DFT results

At the HSE06 multiphonon capture (equal parabolas, linear coupling) plus radiative capture level, Sr–O in Al6Ga30N36 shows a log10 of the hole capture coefficient of -6.46 cm³/s.